Within rSCAN, the matlockite-type praseodymium oxychloride (100) surface (t_film = 4.0 Å) (remark: doubtful: it includes the strain energy of another functional's geometry) is found to have a surface energy σ of 0.38 J/m2.